Computed values

Ga-Y codoped zincblende AlN with 12.5% and 12.5% of the cations replaced, respectively, zero external stress, random alloy modelled by one Al36Ga6Y6N48 SQS; PBEsol (remark: not checked against measurements); a lattice parameter: 4.495 angstrom
Ca-Si codoped zincblende Al0.75Sc0.25N with 2.08% and 2.08% of the cations replaced, respectively, zero external stress, random alloy modelled by one Al34Sc12SiCaN48 SQS; r2SCAN+rVV10 (remark: not checked against measurements); a lattice parameter: 4.503 angstrom
perovskite BaTiO3 with 1 La for Ba and 1 Na for Ba in 8 formula units, lowest arrangement found, stress-free, space group Cm, pseudocubic axes a ≤ b ≤ c; LDA (remark: not checked against measurements); unit cell parameter a: 3.909 angstrom; b: 3.924 angstrom; c-axis lattice constant: 3.924 angstrom; V/f.u.: 60.17 Å3; average M–X–M angle between connected octahedra: 174.3 °; largest departure of a unit-cell angle from 90°: 0.1 °
Er/Ta co-substituted anatase TiO2 with 1 Er and 1 Ta on the Ti sublattice per 16 f.u., most stable arrangement identified, P1 cell fully relaxed at 0 GPa, ideal anatase axis convention with a ≤ b; r2SCAN+rVV10 (remark: not checked against measurements); unit cell parameter a: 3.804 angstrom; b: 3.805 angstrom; c-axis lattice constant: 9.707 angstrom; V/f.u.: 35.12 Å3; largest departure of a unit-cell angle from 90°: 0.2 °
layered hexagonal AlN alloyed with Li and V (12.5% and 12.5% of the cation sublattice, respectively), flat layers imposed, zero external stress, random alloy modelled by one Al36Li6V6N48 SQS; r2SCAN+rVV10 (remark: not checked against measurements); a lattice parameter: 3.305 angstrom; c-axis lattice parameter: 4.162 angstrom
rock salt GaN with P on 2.08% of the anion sites, σ = 0, Ga48PN47 supercell; PBEsol (remark: not checked against measurements); a lattice parameter: 4.243 angstrom
rock-salt SrO supercell with 4 of its 16 Sr atoms replaced by Ba, SG P1, 1 SQS cell, unstressed, pc axes a ≤ b ≤ c; LDA (remark: not checked against measurements); unit cell parameter a: 5.166 angstrom; b: 5.167 angstrom; c-axis lattice constant: 5.169 angstrom; V/f.u.: 34.49 Å3; largest departure of a unit-cell angle from 90°: 0.2 °
rock-salt MgO with 1 Zn for Mg in 16 formula units, stress-free, space group Im-3m, pseudocubic axes a ≤ b ≤ c; LDA (remark: not checked against measurements); unit cell parameter a: 4.165 angstrom; b: 4.165 angstrom; c-axis lattice constant: 4.165 angstrom; V/f.u.: 18.06 Å3